DFT results

C₆H₄IN₃ (space group P2₁/c, #14); r²SCAN+rVV10; number of 5p electrons per iodine atom in filled states: 4.8; DOS-weighted average of E − E_VBM over occupied I 5p states: -1.92 eV
Pt7Au (space group Fm-3m); r2SCAN meta-GGA; ΔH_f: 0.0 eV per atom
RbYZnSe3 (space group Cmcm); r²SCAN+rVV10; calculated minimum vertical gap between the valence and conduction bands: 2.56 eV
C₂H₄LiNaO₅ (space group P1̄, #2); r²SCAN+rVV10; electron DOS mass m_de: 5.6 mₑ; effective density of states for electrons at T = 300 K: 3.4e+20 per cm³; E_CB2 − E_CB1: 0.06 eV; hole mass: 22 mₑ; effective hole mass for density of states calculations: 13 mₑ; effective DOS N_v (T = 300 K): 1.2e+21 per cm³
Fr₂Am₃O₆ (space group C2/m, #12); r2SCAN meta-GGA; shortest Am–O bond length: 2.30 Å; shortest Fr–O bond length: 3.22 Å
Mn2Ir5SnB2 (space group P4/mbm); r2SCAN meta-GGA; number of 5p electrons per tin atom in filled states: 2.8; band center ε_5p − E_F of occupied Sn states: -5.24 eV; number of 2p electrons per boron atom in filled states: 2.6; band center ε_2p − E_F of occupied B states: -5.75 eV
Fr₂Rb₂OAt₂ (space group I4/mmm, #139); r²SCAN+rVV10; cell volume per atom: 45 A^3/atom
CsTaCl₂F₄ (space group P4₂/mcm, #132); r2SCAN meta-GGA; ΔH_f: -3.0 eV per atom
RhNb₄S₈ (space group P6₃/mmc, #194); r2SCAN meta-GGA; ε_1 at 633 nm: 9.3; imaginary part of the dielectric constant at a wavelength of 633 nm: 10
Ba₂MnSe₃ (space group Pnma, #62); r²SCAN+rVV10 shifted to the HSE06 gap; refractive index along the a axis at 589 nm: 2.46; n (E ∥ b, λ = 589 nm): 2.50; refractive index n_c at 589 nm: 2.47
YPdAuSi2 (space group I-4m2); r2SCAN meta-GGA; number of 3p electrons per silicon atom in filled states: 3.1; band center ε_3p − E_F of occupied Si states: -3.99 eV
SrPd₆Ga₁₂ (space group R3̄m, #166); r2SCAN meta-GGA; electronic DOS at the Fermi energy: 0.21 per eV per atom
SrCa₂Sc₆O₁₂ (space group P3̄, #147); r2SCAN meta-GGA; effective mass of electrons in the (001) plane: 34 mₑ; effective mass of electrons along the crystallographic c axis: 0.34 mₑ
MgGa₇ (space group Fm3̄m, #225); r2SCAN meta-GGA; interband imaginary permittivity ε″ at 0.5 eV: 242; interband imaginary permittivity ε″ at 0.75 eV: 149; interband imaginary permittivity ε″ at 1 eV: 130; interband imaginary permittivity ε″ at 1.25 eV: 65; interband imaginary permittivity ε″ at 1.5 eV: 34; interband imaginary permittivity ε″ at 2 eV: 15
LiRaBS3 (space group P21/c); r2SCAN meta-GGA; V_zz at the B nucleus: 2.42 ×10²¹ V/m²; asymmetry parameter η of the B EFG tensor: 0.14; abs(C_Q) for B: 2.37 MHz; highest nuclear quadrupole resonance frequency of boron: 1.19 MHz
Zr13Rh2 (space group P-1); r2SCAN meta-GGA; average QTAIM atomic volume of Zr: 21.0 Å³; average QTAIM atomic volume of Rh: 26.7 Å³
VCo2B4 (space group Immm); r2SCAN meta-GGA; V_zz at the V nucleus: -1.08 ×10²¹ V/m²; asymmetry parameter η of the V EFG tensor: 0.16; abs(C_Q) for V: 1.36 MHz; highest nuclear quadrupole resonance frequency of vanadium: 0.290 MHz; V_zz at the Co nucleus: -1.26 ×10²¹ V/m²; asymmetry parameter η of the Co EFG tensor: 0.40
Ca₃Rh(CN)₃ (space group P6₃/m, #176); r²SCAN shifted to the HSE06 gap; zero-frequency electronic refractive index: 2.63; high-frequency dielectric constant ε_∞: 6.91; index of refraction at 589 nm: 3.39; birefringence Δn at long wavelengths: 0.657; Δn(589 nm): 1.464; absorption threshold for vertical transitions at α = 1 μm⁻¹: 2.12 eV
Li₃Ta₇O₁₉ (space group P6₃/m, #176); r2SCAN meta-GGA; energy above hull (E_hull): 66 meV/atom; cohesion energy: 6.90 eV per atom; crystallographic density D_x: 7.86 g/cm^3; spin-orbit-corrected formation energy per atom: -2.954 eV per atom
K₃Sr₂USe₆ (space group C2/m, #12); r²SCAN+rVV10; average QTAIM atomic volume of K: 22.0 Å³; average QTAIM atomic volume of Sr: 19.5 Å³; average QTAIM atomic volume of U: 19.9 Å³; average QTAIM atomic volume of Se: 41.2 Å³
LaFeSi (space group P4/nmm, #129); r2SCAN meta-GGA; cell volume per atom: 21 A^3/atom
SrAu10Zn2 (space group Fmmm); r2SCAN meta-GGA; reflectance (λ = 450 nm): 58 %; reflectance (λ = 550 nm): 73 %; reflectance (λ = 633 nm): 77 %; reflectance (λ = 650 nm): 77 %
CaZn₂TeO₆ (space group R3, #146); r2SCAN meta-GGA; effective mass of electrons in the (001) plane: 0.34 mₑ; effective mass of electrons along the crystallographic c axis: 0.36 mₑ
Ta₂Nb₅ (space group R3̄m, #166); r2SCAN meta-GGA; plasma frequency ω_p: 7.65 eV; root-mean-square Fermi velocity: 5.52 ×10⁵ m/s; ρλ: 5.02 ×10⁻¹⁶ Ω m²; min. plasma freq.: 7.65 eV; maximum Drude plasma frequency: 7.66 eV; ρλ product along the best axis: 5.01 ×10⁻¹⁶ Ω m²